DFT results

Nb2Mo2CN3 [P2/m], (110) surface, 10.2 Å film by HSE => electronic density of states near the Fermi level (within about 0.2 eV) 0.306 states/eV per atom
beta-Nb2C [P-31m], (11-20) surface, 5.4 Å film by HISS => electronic density of states near the Fermi level (within about 0.2 eV) 0.475 states/eV per atom
TaNb2VN4 [P-6m2], (11-20) surface, 4.3 Å film by GGA-PBEsol => electronic density of states near the Fermi level (within about 0.2 eV) 0.777 states/eV per atom
RhPt4 [R-3m] by SOGGA => electronic density of states near the Fermi level (within about 0.2 eV) 1.820 states/eV per atom
InSn [Pmmn], (001) surface, 20.1 Å film by GGA-PBEsol => electronic density of states near the Fermi level (within about 0.2 eV) 0.424 states/eV per atom
Ti3Au5 [P4/mmm], (110) surface, 4.8 Å film by HISS => electronic density of states near the Fermi level (within about 0.2 eV) 0.290 states/eV per atom, near-E_F spin polarization -26.89 %, maximum local spin moment 1.587 Bohr magnetons
NiSn [P6/mmm], (10-11) surface, 8.3 Å film by r2SCAN+rVV10 => electronic density of states near the Fermi level (within about 0.2 eV) 0.699 states/eV per atom
Rh4Cu [I4/m], (110) surface, 12.6 Å film by OFR2 => electronic density of states near the Fermi level (within about 0.2 eV) 1.359 states/eV per atom
TaTi2Sn2Se10 [C2/m], 2D sheet, 1 layer by rVV10 (remark: doubtful: the cells may differ in a second way, such as a distortion that only some of them made, so their differences needn't come from the stated change) => electronic density of states near the Fermi level (within about 0.2 eV) 0.367 states/eV per atom
MoNi8 [I4/mmm] by AM05 => electronic density of states near the Fermi level (within about 0.2 eV) 1.271 states/eV per atom
Y5Fe2 [C2/c], (001) surface, 10.3 Å film by vdW-DF2 => electronic density of states near the Fermi level (within about 0.2 eV) 1.043 states/eV per atom
YZn2Ge2 [Cmcm], (001) surface, 6.0 Å film by HSE => electronic density of states near the Fermi level (within about 0.2 eV) 0.447 states/eV per atom